DFT results

Within r²SCAN+rVV10, rhombohedral SrCa₂Mn₆P₆ (space group R3̄) is found to have a calculated band gap of 0.10 eV.